Calculated properties

According to r²SCAN, ZrW3O8 (P1, triclinic) has a density of electronic states g(E) within roughly 0.4 eV on either side of the Fermi level of 0.348 states/eV per atom.
At the r²SCAN+rVV10 level, La3Fe6Si2Ge (C2/m, monoclinic) shows a density of electronic states g(E) within roughly 0.4 eV on either side of the Fermi level of 0.755 states/eV per atom, a spin polarization around the Fermi energy of -19.64 % and a max. atomic spin moment ms of 2.224 Bohr magnetons.
According to r²SCAN, Pt5Ge (P-1) has a density of electronic states g(E) within roughly 0.4 eV on either side of the Fermi level of 0.790 states/eV per atom.
At the PBEsol+SOC level, NbVAu2 (P4/mmm, tetragonal) shows a density of electronic states g(E) within roughly 0.4 eV on either side of the Fermi level of 1.087 states/eV per atom.
According to HISS, Ga3AlNSb3 (Pm, monoclinic) has a density of electronic states g(E) within roughly 0.4 eV on either side of the Fermi level of 0.079 states/eV per atom.
According to r²SCAN, ordered Ba0.5Ca0.5NiSi (P4mm, tetragonal) has a density of electronic states g(E) within roughly 0.4 eV on either side of the Fermi level of 0.672 states/eV per atom.
According to r²SCAN, W3ZnCd2Al6 (Fmmm, orthorhombic) has a density of electronic states g(E) within roughly 0.4 eV on either side of the Fermi level of 0.111 states/eV per atom, a highest Γ-point phonon frequency of the simulation cell of 378.7 cm^-1 and a mixing enthalpy with respect to I4/mmm WZnAl2 and I4/mmm WCdAl2 of 11.63 meV atom⁻¹.
According to optB86b-vdW, Sc2MoAl3 (R-3m, rhombohedral) has a density of electronic states g(E) within roughly 0.4 eV on either side of the Fermi level of 0.755 states/eV per atom.
At the vdW-DF3-opt1 level, Zr3Ti2NbN6 (P3m1, trigonal) shows a density of electronic states g(E) within roughly 0.4 eV on either side of the Fermi level of 0.396 states/eV per atom.
According to r²SCAN, ordered Sc2HfAl0.5In0.5C (I4/mmm, tetragonal) has a density of electronic states g(E) within roughly 0.4 eV on either side of the Fermi level of 0.383 states/eV per atom, a highest Γ-point phonon frequency of the simulation cell of 574.3 cm^-1 and a mixing enthalpy with respect to P4/mmm Sc2HfInC and P4/mmm Sc2HfAlC of 1.160 meV atom⁻¹.
According to TM, In2Ge2ScGaTe6 (C2, monoclinic) has a density of electronic states g(E) within roughly 0.4 eV on either side of the Fermi level of 0.311 states/eV per atom.
According to r²SCAN, CuRuCo4Ni4 (P2/m, monoclinic) has a density of electronic states g(E) within roughly 0.4 eV on either side of the Fermi level of 0.992 states/eV per atom, a spin polarization around the Fermi energy of -58.58 %, a highest Γ-point phonon frequency of the simulation cell of 314.8 cm^-1, a max. atomic spin moment ms of 1.944 Bohr magnetons and a mixing enthalpy with respect to R-3m RuCo2Ni2 and R-3m CuCo2Ni2 of 14.12 meV atom⁻¹.
At the LDA level, CaMgNb2B8 (Immm, orthorhombic) shows a density of electronic states g(E) within roughly 0.4 eV on either side of the Fermi level of 0.212 states/eV per atom.
According to optB86b-vdW, Mg2HfZr3In6 (I4mm) has a density of electronic states g(E) within roughly 0.4 eV on either side of the Fermi level of 0.579 states/eV per atom.
At the LDA level, ordered Pt4PdZn0.5Hg0.5 (I4/mmm, tetragonal) (on the lattice of Pt8Ni2ZnHg) shows a density of electronic states g(E) within roughly 0.4 eV on either side of the Fermi level of 1.104 states/eV per atom.
At the WC level, MgZn5Te6 (P-31m, trigonal) shows a density of electronic states g(E) within roughly 0.4 eV on either side of the Fermi level of 0.356 states/eV per atom.